Computed values

## SrSnS2 (Pmn2_1, #31)
r2SCAN+rVV10 results
energy offset between the first and second valence bands: 0.00 eV

## K2VO2F3 (Pnma, #62)
DFT (r2SCAN) results
energy offset between the first and second valence bands: 0.00 eV

## strontium germanate (SrGeO3) (P2_1/c, #14)
DFT (r2SCAN) results
energy offset between the first and second valence bands: 0.00 eV

## ZnAu2(SO4)4 (Fdd2)
DFT (r2SCAN) results
energy offset between the first and second valence bands: 0.00 eV

## barium zinc orthosilicate (BaZnSiO4) (P6_3, #173)
DFT (r2SCAN) results
energy offset between the first and second valence bands: 0.00 eV

## CsHg2Br5 (P21/m)
r2SCAN+rVV10 results
energy offset between the first and second valence bands: 0.00 eV

## CsLiTl2Br8 (R32)
r2SCAN+rVV10 results
energy offset between the first and second valence bands: 0.00 eV

## Ca3Ce2ThAs6 (C2/m, #12)
r2SCAN+rVV10 results
energy offset between the first and second valence bands: 0.00 eV

## RbHg2F5 (Cmcm, #63)
DFT (r2SCAN) results
energy offset between the first and second valence bands: 0.31 eV

## NaPb2GaBr6 (R3)
r2SCAN+rVV10 results
energy offset between the first and second valence bands: 0.74 eV

## CsErGeTe3 (P21/m)
r2SCAN+rVV10 results
energy offset between the first and second valence bands: 0.00 eV

## C4H8BrNO2 (P2_12_12_1, #19)
r2SCAN+rVV10 results
energy offset between the first and second valence bands: 0.00 eV